First-principles data

Q: What does HSE06 give for rhombohedral NbSb2Sr in R-3m, rhombohedral (remark: doubtful: it includes the strain energy of another functional's geometry)?
A: The formation energy from the elements is -0.48 eV atom⁻¹.

Task: estimate the r2SCAN+rVV10 result for cubic LiRhSbY in F-43m, cubic.
Answer: formation energy from the elements -0.93 eV atom⁻¹

Task: estimate the RPA@r2SCAN result for cubic CoLiMgPb in F-43m, cubic (remark: doubtful: it includes the strain energy of another functional's geometry).
Answer: formation energy from the elements -0.01 eV atom⁻¹

Q: What does LDA give for Mg2Pt4AlGa3 in C2 (remark: doubtful: it includes the strain energy of another functional's geometry)?
A: The formation energy from the elements is -0.69 eV atom⁻¹.